DFT results

Formula & Space group & Case & Method & Remark & Surface energy [J/m^2] \\
\hline
Ba3Ga2 & C2/c & (110) surface, 12.3 Å film & r2SCAN & - & 0.4 \\
(110)-oriented tetragonal ordered LaP0.2Sb0.8 surface & I4/mmm & t_film = 12.7 Å & PBEsol & - & 0.6 \\
Ca3Ir2B & C2/c & (100) surface, 9.0 Å film & PBEsol & - & 1.2 \\
Mg2C3 & Pnnm & (100) surface, 7.9 Å film & PBEsol & - & 1.5 \\
(110)-oriented cubic magnesium ruthenium cobalt silicide MgRuCoSi surface & F-43m & t_film = 6.2 Å & vdW-DF-cx & doubtful: it includes the strain energy of another functional's geometry & 2.1 \\
(10-10)-oriented rhombohedral yttrium scandium nitride YScN2 surface & R-3m & t_film = 5.7 Å & r2SCAN & - & 2.8 \\
(001)-oriented orthorhombic Hf-Cu-Zn compound Hf6CuZn5 surface & Immm & t_film = 13.8 Å & r2SCAN & - & 1.9 \\
(010)-oriented orthorhombic Cr-Rh compound CrRh5 surface & Cmmm & t_film = 22.4 Å & r2SCAN & - & 2.4 \\
(110)-oriented tetragonal Ba-Sr-Zn compound BaSr2Zn surface & P4mm & t_film = 8.5 Å & r2SCAN & - & 0.4 \\
(100)-oriented monoclinic magnesium gallium arsenide MgGaAs surface & C2 & t_film = 14.8 Å & MACE-MPA-0 (machine-learned potential) & doubtful & 0.4 \\
(001)-oriented tetragonal Nb-Mo compound Nb2Mo surface & I4/mmm & t_film = 4.9 Å & WC & doubtful: it includes the strain energy of another functional's geometry & 2.7 \\
(110)-oriented tetragonal Ta-V-Mo compound Ta4VMo surface & P4/mmm & t_film = 9.0 Å & PBEsol & - & 2.7 \\
BiSO3F & P21/m & (010) surface, 3.5 Å film & SevenNet-l3i5 (machine-learned potential) & - & 0.3 \\
(010)-oriented monoclinic barium calcium molybdenum oxide Ba2CaMoO6 surface & C2/m & t_film = 11.7 Å & PBEsol & - & 0.9 \\
AuAg3In & R3m & (11-20) surface, 5.9 Å film & LDA & doubtful: it includes the strain energy of another functional's geometry & 1.2 \\
(10-10)-oriented rhombohedral N1 O1 Y2 surface & R-3m & t_film = 9.8 Å & SevenNet-0 (machine-learned potential) & - & 1.3 \\
InSnSb & P63mc & (11-20) surface, 4.2 Å film & SOGGA & doubtful: it includes the strain energy of another functional's geometry & 0.5 \\
(11-20)-oriented trigonal potassium lead tin arsenide K2PbSnAs2 surface & P3m1 & t_film = 8.4 Å & rev-vdW-DF2 & doubtful: it includes the strain energy of another functional's geometry & 0.5 \\
Ca2AgN & Cmcm & (001) surface, 4.9 Å film & HSE12+SOC & doubtful: it includes the strain energy of another functional's geometry & 0.6 \\
(11-20)-oriented rhombohedral titanium vanadium carbide TiVC surface & R3m & t_film = 4.5 Å & r2SCAN & - & 3.1 \\
(11-20)-oriented hexagonal Bi1 C2 In1 Nb4 surface & P-6m2 & t_film = 8.1 Å & r2SCAN & - & 1.9 \\
In2GeSTe2 & P3m1 & (11-20) surface, 4.1 Å film & PET-OMAD-S (machine-learned potential) & - & 0.2 \\
(100)-oriented orthorhombic Cr-Ir-Rh compound CrIr2Rh surface & Ama2 & t_film = 8.5 Å & PET-OMat-S (machine-learned potential) & - & 2.4 \\
(110)-oriented tetragonal Zr-Ag compound ZrAg4 surface & I4/m & t_film = 9.2 Å & r2SCAN & - & 1.3 \\